{"formula": "monoclinic Zn2P2S6 (zinc phosphorus trisulfide)", "sg": "C2/m", "xc": "r²SCAN+D3", "heat of formation [eV atom⁻¹]": -0.53}
{"formula": "Heusler Co2MnSn", "xc": "DFT (LDA)", "spin magnetic moment μ_S on the cobalt atom [Bohr magnetons]": 1.00, "spin magnetic moment μ_S on the manganese atom [Bohr magnetons]": 2.98, "measured": "ordered moment 0.75 μB (L2_1, for Co), ordered moment 4 μB (L2_1, for Mn)"}